Calculations on the reaction Hf(NO3)4 → Hf(NO3)3* + NO3* on amorphous HfO2 with 6.7 OH per nm² (1.19 nm² cell) with optB88-vdW//r²SCAN+rVV10 (remark: r2SCAN+rVV10 missed its lab check on barriers; a higher saddle may lie on the way; one patch of a glass that a learned potential made) yield a TS energy relative to separated reactants of -2.10 eV.
With PBE0-D3(BJ), we obtain for the gas-phase reaction GeH3(OtBu) → GeH3(OH) + Me2C=CH2 a magnitude of the imaginary frequency at the transition state of 1556 cm⁻¹, a R_TS(C-H) for bond breaking of 1.291 Å, a R_TS(O-C) for bond breaking of 2.076 Å and a forming O-H bond length in the transition state of 1.345 Å.